compound; symmetry; system; method; remark; energy of formation [eV]
TiCoSi; P4/nmm; neutral Co-on-Ti antisite, 24-atom cell, from the pure elements; DFT (r2SCAN); -; 2.00
Hf1 O8 P2 Sr1; C2/m, no. 12; neutral oxygen self-interstitial, 36-atom host supercell, chemical potentials taken from the elemental phases; BLYP; doubtful: it includes the strain energy of another functional's geometry; 1.94
Cd1 Pb1 Rb2; Cmcm, no. 63; neutral rubidium self-interstitial, 32-atom host supercell, chemical potentials taken from the elemental phases; hybrid DFT (HSE06); doubtful: it includes the strain energy of another functional's geometry; 1.22
ordered GaAs₀.₁₂₅Sb₀.₈₇₅; Amm2, no. 38; neutral arsenic-on-antimony antisite (site 3 of 4), 32-atom host supercell, chemical potentials taken from the elemental phases; DFT (r2SCAN); -; -0.29
In1 S2 Sc4; Cmcm, no. 63; neutral vacant scandium site (10-fold site), 28-atom host supercell, chemical potentials taken from the elemental phases; PET-OMat-S (machine-learned potential); -; 1.90
ordered Si₀.₅Ge₀.₃Sn₀.₂; Imm2, no. 44; neutral lithium interstitial, 30-atom host supercell, chemical potentials taken from the elemental phases; DFT (LDA); doubtful; -0.13
Al2 In1 N3; Cc, no. 9; neutral vacant nitrogen site (site 2 of 3), 36-atom host supercell, chemical potentials taken from the elemental phases; hybrid DFT (HSE06); doubtful: it includes the strain energy of another functional's geometry; 4.48
Cu2 Mg1; P6₃/mmc, no. 194; neutral vacant copper site (site 1 of 2), Cu-rich limit, 36-atom supercell; DFT (LDA); doubtful: it includes the strain energy of another functional's geometry; 1.33
TaCoSi; Pnma; neutral Ta vacancy, 24-atom cell, from the pure elements; DFT (r2SCAN); -; 3.75
Ga1 Ru3 Ti2; P4/mmm, no. 123; neutral vacant ruthenium site (next to 8 Ti), 24-atom host supercell, chemical potentials taken from the elemental phases; DFT (r2SCAN); -; 3.25
As1 Ga3 In1 Sb3; Pmm2, no. 25; neutral vacant gallium site (site 2 of 3), 32-atom host supercell, chemical potentials taken from the elemental phases; r2SCAN+D3(BJ)-ATM+SOC; doubtful: it includes the strain energy of another functional's geometry; 2.33
In3 N8 Sc4 Y1; C2/m, no. 12; neutral vacant nitrogen site (next to 1 In and 5 Sc), 32-atom host supercell, chemical potentials taken from the elemental phases; DFT-PBEsol; -; 3.09
ordered W₀.₅Mo₀.₅Al; P4mm, no. 99; neutral vacant tungsten site, 32-atom host supercell, chemical potentials taken from the elemental phases; DFT (LDA); doubtful: it includes the strain energy of another functional's geometry; 2.81
CsLaSTe; R3m; neutral Te vacancy, 28-atom cell, from the pure elements; MACE-MPA-0 (machine-learned potential); -; 2.85
Cu6 Mn1 Se8 W1; P-4m2, no. 115; neutral selenium-on-copper antisite (site 2 of 3), 32-atom host supercell, chemical potentials taken from the elemental phases; MACE-MPA-0 (machine-learned potential); doubtful; 1.37
Bi2 F12 Zn1; -; neutral vacant fluorine site (site 3 of 6) in a sheet, 30-atom host supercell, chemical potentials taken from the elemental phases; DFT (LDA); doubtful: it includes the strain energy of another functional's geometry; 1.86